Calculated properties

manganese aluminum (MnAl) [P4/mmm, no. 123] / HISS / magnetic moment: 1.9 μB/atom